| Formula | Space group | Theory | Result |
|---|---|---|---|
| BaSrCu10 | Pmmm, no. 47 | r2SCAN meta-GGA | occupation n_5p per Ba atom 6.0; barycentre of the filled part of the Ba 5p band referenced to the Fermi energy -13.55 eV; occupation n_3d per Cu atom 9.8; barycentre of the filled part of the Cu 3d band referenced to the Fermi energy -3.06 eV |
| RbNaPuBr6 | P-31c | r2SCAN+U | atomic volume 39.6 Å³ per atom |